compound & space group & case & method & remark & result \\
\hline
Ir(PF3)2 adsorbed on Si-terminated IrSi(011) (axes b < a < c) & - & - & RPBE//rev-vdW-DF2 & the same calculation in rev-vdW-DF2 missed its lab check & E_form using solid Ir and HF, PH3 and H2 gases as references -3.82 eV \\
pyridine adsorbed on aminated monoclinic HfO2(001), with 3.8 bridging NH2 and 3.8 bridging OH per nm² & - & molecular adsorption, coverage 0.95 nm⁻² & ωB97M-V//r2SCAN+rVV10 & not checked against measurements; the surface is metastable, as it has a lower form & adsorption energy E_ads (negative = exothermic) -0.93 eV \\
amorphous InGaZnO4 & - & O atom (bonded to 1 In and 3 Zn; 2.68 Å from the defect) at an O vacancy (charge 0; the missing O was bonded to 1 In and 3 Zn; nearest metals Zn at 1.6 Å, In at 1.7 Å, Zn at 1.8 Å, Zn at 2.8 Å and Zn at 3.3 Å) & r²SCAN & such values missed their lab check; a learned potential made the glass; includes a lasting rearrangement of the glass & ¹⁷O NMR quadrupolar coupling parameter C_Q 3.60 MHz; EFG asymmetry parameter η 0.29 \\
β-Si3N4(0001) with 6.0 NH2 and 6.0 NH per nm² & - & band of the Si-N stretch of NH2 bonded to Hf and Si (mixed with the motion of the slab's own bonds; 4 modes per cell) at the reacting site after the step N-H* + Hf(OMe)4 → N-Hf(OMe)3* + MeOH, 1.5 nm² cell & PBEsol & the product may have lower forms & average bond length for the stretching mode 1.754 Å \\
SiO2 (amorphous, 4.1 surface F per nm²) & - & C atom (in C4H8O; bonded to H, O and C, and to O of the surface) of reacted butanal (inserted into a surface Si-O bond), adsorbed at a surface density of 0.69 × 10¹⁴ per cm² & r2SCAN ΔSCF on r2SCAN+rVV10 geometries & not checked against measurements; one small patch, and a learned potential made the glass; the surface is metastable, as it has a lower form; other products may be lower & core-level C 1s binding-energy shift (relative to C bonded to H, O and C in gaseous butanal) 0.56 eV; initial-state part of the C 1s shift (relative to C bonded to H, O and C in gaseous butanal) 1.84 eV; final-state (screening) part of the C 1s shift (relative to C bonded to H, O and C in gaseous butanal) -1.28 eV \\
S substituting for Al at the metastable form of the coincidence interface of RuAl(110) with O-terminated α-quartz SiO2(0001) & - & solute on an Al site, 2.7 Å from the interface, 1.26 nm²/solute, 10:6 matched surface cells, rotated 0°, SiO2 strained by 1.1%/-1% & r²SCAN & not checked against measurements; an idealized interface, with no sites tried inside the SiO2; the partner has distorted; the clean interface may be only metastable; may not be fully relaxed; the host has moments that may be an artifact; the interface was relaxed in a higher electronic state & segregation energy E_seg (zero: solute substituting in bulk RuAl, negative: bound) -0.59 eV \\
monoclinic zirconium dioxide & P2_1/c & Zr-site Sc, charge -1, atom: O with 2 Zr at 2.03 to 2.12 Å and 1 Sc at 2.07 Å, 2.1 Å from the defect & PBEsol ΔSCF on r2SCAN geometries & such values missed their lab check & O 1s binding energy shift with respect to the corresponding site in the pristine bulk -0.45 eV; O 1s XPS chemical shift vs. the mean of all oxygen sites in the defect-free crystal -0.67 eV \\
gas-phase reaction H2O + Si(CH3)(OSiH3)3 → CH4 + Si(OH)(OSiH3)3 & - & second reactant: a molecular model of a methyl; surface modeled: a low-k organosilicate & PW6B95-D3(BJ)//ωB97X-D3(BJ) & not checked against measurements & molar reaction enthalpy Δ_rH at T = 298 K -105.0 kJ mol⁻¹ \\
wurtzite-structure AlN containing 25 at.% zinc and 8.33 at.% molybdenum relative to total cations & - & zero stress, one Al32Zn12Mo4N48 special quasirandom structure (SQS) & r2SCAN+rVV10 & - & effective number of nearest neighbors of N 3.7; mean bond distance of N to its bonded neighbours 1.908 Å \\
*N2O → *NO + *N over Rh(111) & - & - & RPBE//rev-vdW-DF2 & the reactant is unbound in this method, so this means little & E_TS − E_IS, with the adsorbed reactant as initial state 0.37 eV \\
the gas-phase reaction Hf(nPr)(OMe)3 → HfH(OMe)3 + propene & - & - & r2SCAN-D4//PBE0-D3(BJ) & not checked against measurements & one-step activation enthalpy at 298 K 129.0 kJ mol⁻¹ \\
Y_Hf point defect in Pca21-HfO2, located at the 90° domain wall (head-to-tail configuration, wall plane (011)) & - & b↔c twin, operation (a,c,b), charge state -1, defect at (0.5, 0.5, 0) in the nonpolar parent cell, one defect per 74 Å² of domain wall & HSE06 on r2SCAN+rVV10 geometries & not checked against measurements; the periodic cell distorts the wall's potential step; uncorrected for its images' field, which can attract the wall & absolute energy difference between the two domains 0.025 eV \\
gas-phase reaction Al(C2H5)2Cl → Al(C2H5)(CH2)Cl + CH3 & - & - & optB88-vdW//PBE0-D3(BJ) & not checked against measurements & enthalpy change for the reaction at 298 K 333.5 kJ mol⁻¹ \\
a-In–Ga–Zn–O with cation ratio In:Ga:Zn = 3:2:1 & - & O vacancy (charge +1; the missing O was bonded to 3 In and 1 Ga; nearest metals Ga at 1.5 Å, In at 1.9 Å, In at 2.3 Å, In at 2.9 Å and Ga at 3.7 Å) & LAK on r2SCAN geometries & not checked against measurements; a learned potential made the glass; this form is never the stable one in HSE06 & rms width of the whole ESR spectrum from In, Ga and H hyperfine coupling 86.8 mT; second-moment width √M_2 of the full In, Ga and H ESR hyperfine envelope omitting the nucleus with the largest share of M_2 38.5 mT; fractional spin participation ratio in a supercell of approximately 170 atoms 0.056 \\
adsorbate-free W(110) & - & reacted N2O (split into N2 (on W) and O (on W)), adsorbed at a surface density of 0.88 × 10¹⁴ per cm² & r2SCAN on r2SCAN+rVV10 geometries & other products may be lower & Φ_(surface+adsorbate) 4.94 eV \\
Hf-N scission by HF at an oxidized Hf nitride surface (aqueous, cluster model Hf(OH)3-NHHf(OH)3) & - & microsolvated by 3 extra waters, 1 mol/L etchant, metal binds the entering ligand first & ωB97M-V/C-PCM//B3LYP-D4 & this method missed its lab check; the change with temperature is unreliable; rough, as its top isn't a saddle; the metal has fewer neighbors than in many solids, so may react far more easily than its film; the metal may hold too few waters; ωB97M-V's barriers on metals are below measured ones; forms with a further bridge, which can be much lower, were left out & log₁₀(k_TST/s⁻¹) per bond (80 °C, [etchant] = 1 M) 5.6 \\